Task: estimate the LAK result for AuN₂ (Fmmm).
Answer: calculated band gap 0.00 eV

Task: estimate the GGA-PBEsol result for Pb₂GeSe₃ (P-3m1) (+1% biaxial strain in (10-10), no Poisson relaxation).
Answer: calculated band gap 0.00 eV

Q: What does GGA-PBE give for TiMn₂B₆ (R-3m)?
A: The calculated band gap is 0.00 eV.

Task: estimate the HSE06@PBE result for CdMgZn₂Se₄ (P-42m) (+2.4% biaxial strain in (110), no Poisson relaxation).
Answer: calculated band gap 1.84 eV

Task: estimate the HSE result for an ultrathin sheet of HfSSe.
Answer: calculated band gap 1.43 eV

Task: estimate the GGA-PBEsol result for ZrTiSi₄ (F222) (+1.6% [010] uniaxial strain, lateral dimensions fixed).
Answer: calculated band gap 0.00 eV

Task: estimate the GGA-PBEsol result for NiPtCd2Al8 (P2/m) (+1.5% biaxial strain in the (001) plane, other dimensions held).
Answer: calculated band gap 0.00 eV

Q: What does DFT-LDA give for MgHgO₂ (Pmn2₁)?
A: The calculated band gap is 0.00 eV.

Q: What does GW (G₀W₀@PBE) give for vaterite CaCO₃ (Ama2 model)?
A: The calculated band gap is 7.29 eV.

Task: estimate the GGA-PBE result for ZrNiCu (P-62m) (+1.5% [1-100] uniaxial strain, lateral dimensions fixed).
Answer: calculated band gap 0.00 eV

Task: estimate the GFN1-xTB (tight binding) result for WTi₂SnS₈ (C2/m) (+1% uniaxial strain parallel to [001]).
Answer: calculated band gap 0.00 eV

Q: What does PBEsol0 give for Mg₃FeSi₂O₈ (Pmc2₁) (under biaxial strain of +2% in the (001) plane)?
A: The calculated band gap is 4.21 eV.

Task: estimate the LAK result for Al₃GaSb₂As₂ (Fmm2).
Answer: calculated band gap 1.08 eV

Task: estimate the HSE06+D3(BJ) result for CaGeCS (Pmm2).
Answer: calculated band gap 1.04 eV

Q: What does r²SCAN give for FeSb₂S₄ (Pnma) (at p = 3 GPa) (remark: doubtful)?
A: The calculated band gap is 0.52 eV.

Q: What does HSE06@PBE give for Al₆Ga₂P₇N (Cm) (shear strain of +4.5% between the [001] and [010] directions)?
A: The calculated band gap is 1.31 eV.

Task: estimate the B3LYP result for Al2AsSb (P-4m2).
Answer: calculated band gap 1.85 eV

Q: What does revTPSS give for BaAl₂HfO₆ (P4/mmm) (at p = 5 GPa)?
A: The calculated band gap is 2.09 eV.

Task: estimate the PBE+U result for Cd₂TiMnO₆ (P4/mmm).
Answer: calculated band gap 0.00 eV

In the lab, TlInS2 (C2/c) shows a band gap of 2.2 eV (indirect).
Task: estimate the HSE result for TlSe-type TlInS₂.
Answer: calculated band gap 1.49 eV

Q: What does PBE+SOC give for an ultrathin sheet of WSSe (strained +2% along both in-plane axes)?
A: The calculated band gap is 1.19 eV.

Q: What does GGA-PBE give for V₂CoNiSi₂ (R3m)?
A: The calculated band gap is 0.00 eV.

Q: What does HSEsol give for Pb₃HfTi₂O₉ (Cmmm) (at p = 4 GPa)?
A: The calculated band gap is 3.21 eV.

Task: estimate the GGA-PBEsol result for HfGe₂Si₃N₈ (Cm).
Answer: calculated band gap 1.53 eV